First-principles data

r2SCAN meta-GGA gives the (100) surface of ZnTe (space group F-43m) (18.3 Å slab, with a stepped cut in a cell of 6.12 × 6.12 Å, for the outermost Zn atom) (remark: the clean faces are a reconstruction, which may need heat to form; may depend on the slab's thickness) a partial charge from Bader analysis of 0.48 e and a shortest Zn-Te interatomic distance of 2.438 angstrom.
r2SCAN+rVV10//rev-vdW-DF2 gives the reaction Ni(EtCp)2* → Ni(cyclo[C(CHCH3)CHCHCHCH])(EtCp)* + H* on Ni/Si-terminated NiSi(111) precovered with 2.6 Si per nm² (slab cell with a surface area of 1.54 nm²) (remark: the same calculation in rev-vdW-DF2 missed its lab check on clean surfaces' barriers; the clean surface was searched harder than the layer) a transition-state energy relative to that on the clean surface, both referenced to the gas phase of 0.42 eV.
HSE06 hybrid DFT gives C incorporated on the N sublattice complexed with Ti incorporated on the Al sublattice in AlN (charge -1, spin 1/2, about Cs symmetry, nucleus: Al with 4 N at 1.85 to 1.90 Å, 3.14 Å from the atom with the most spin, mean of 2 alike) (remark: the isotropic part lacks core polarization) a principal ²⁷Al hyperfine coupling of smallest magnitude of 7.49 MHz, an intermediate-magnitude principal value of the ²⁷Al hyperfine tensor of 8.54 MHz and a ²⁷Al principal hyperfine constant A_ii (largest in magnitude) of 10.3 MHz.
r2SCAN + harmonic transition-state theory predicts that a Ga dangling bond (backed by two As and one O) near the interface of Al2O3 on cation-terminated In0.5Ga0.5As(001) (0.5 Å into the In0.5Ga0.5As from interface 2, the lower cation-terminated (001) face of In0.5Ga0.5As against Al2O3, total charge 0, reaction: among the atoms of Ga-H + H′2, a step that breaks In-H and H-H and forms Ga-H, In-O and H-H) (remark: one path at one site in one model; a more direct path may be much lower; the reactants have a lower arrangement; only H's modes are counted; no tunnelling; not checked against measurements) has a k_f,H/k_f,D at 125 °C of 1.5 and a k_f,H/k_f,D at 400 °C of 1.6.
PBEsol on HSE06 geometries predicts that substitutional Ge complexed with a vacancy in cubic diamond (C) (charge 0, spin 1, about D3d symmetry, nucleus: C with 4 C at 1.53 to 1.56 Å, 1.53 Å from the atom with the most spin, mean of 6 alike) has an isotropic HFCC for ¹³C of -3.13 MHz, a b(¹³C) (where A∥ = a + 2b) of 0.47 MHz and an integrated spin magnetization in the atom's Voronoi volume of 0.002 electrons.
optB88-vdW//rev-vdW-DF2 gives CH3CH(CH3)OH(ads) → CH3C(CH3)OH(ads) + H(ads) on acetylacetonate-covered Ir(111) (3.1 ligands/nm²) (1.61 nm² cell, acac: acetylacetonate) (remark: the same calculation in rev-vdW-DF2 missed its lab check on clean surfaces' barriers; the layer has a lower arrangement that the search missed; the layer rearranges into a higher form than its reference, and a lower one may exist; the search may have missed a lower arrangement of the layer; a lower path, on which other bonds change too, may exist; the barrier may be too low, as DFT didn't follow the whole path) an energy barrier for the surface reaction from the adsorbed initial state of 1.90 eV and a transition-state energy referenced to the vapor-phase reactant of 1.35 eV.
r2SCAN on HSE06 geometries predicts that Lu incorporated on the Hf sublattice complexed with Zr incorporated on the Hf sublattice in monoclinic HfO2 (charge +1, spin 1, about C1 symmetry, nucleus: Zr with 7 O at 2.07 to 2.18 Å, part of the defect, 3.69 Å from the atom with the most spin) has a ⁹¹Zr quadrupole coupling constant C_Q of -36.4 MHz and an integrated spin magnetization in the atom's Voronoi volume of -0.019 electrons.
DFT-LDA gives rutile TiO2 with 1 In for Ti and 1 Cl for O in 16 formula units (lowest arrangement found, stress-free, space group Cm, the ideal rutile cell's axes a ≤ b) (remark: not checked against measurements; the rutile cell can't hold a distortion that may lower it; the cell is polar, so this may be a frozen ferroelectric's response; undoped rutile TiO2 comes out much too soft; includes local shifts around the defects) an ionic dipole moment per unit volume from formal charges of 5.9 μC/cm².
r2SCAN on r2SCAN+rVV10 geometries gives a free-standing fluorite-type CeO2 (Fm-3m) nanosheet with (111) faces and 5 cation layers (2 Cl in place of one O, substitution density 1 per 51 Å² on each surface) (remark: not checked against measurements) a surface energy σ (mean of both faces, relative to the crystal and free HCl and H2O at 0 K) of 0.3 J m-2, an energy relative to the bulk cubic (fluorite, Fm-3m) phase and free HCl and H2O at 0 K of 103.0 meV per cation, a reaction energy ΔE_r of the pristine film with HCl, releasing H2O, per O replaced by 2 Cl (negative if favourable) of -1.653 eV and a vacuum-level difference ΔE_vac between the two sides (absolute value) of 0.00 eV.
r2SCAN+rVV10//rev-vdW-DF2 gives CH3O adsorbed on Ru(0001) precovered with 1,5-cyclooctadiene at 1.3 molecules per nm² (1.59 nm² cell, cod: 1,5-cyclooctadiene) (remark: the same calculation in rev-vdW-DF2 missed its lab check on clean surfaces) an E_form (ref. CH4(g), H2O(g), H2(g)) of 0.46 eV.
r2SCAN meta-GGA predicts that Sb incorporated on the Al sublattice in Ni2Al3 (space group P-3m1) (most stable of the symmetry-inequivalent sites) has a net Bader charge of antimony of -0.36 e, a μ(Sb) of 0 Bohr magnetons, a V_rel of 6.4 Å^3, a shortest Sb-Ni interatomic distance of 2.45 angstrom and a shortest Sb-Al interatomic distance of 2.82 angstrom.
RPBE gives zinc cluster (n = 5) on a bare RuAl(110) substrate (most stable configuration found, no reaction with the surface) (remark: the same calculation in r2SCAN+rVV10 missed its lab check) a binding energy per atom relative to isolated adatoms (positive = bound) of 0.07 eV, a formation energy per atom relative to the bulk metal of -0.51 eV, a per-atom atomization energy of the supported cluster, to free atoms and the bare surface of 1.25 eV and a fragmentation energy into adsorbed clusters of 3 and 2 atoms of -0.18 eV.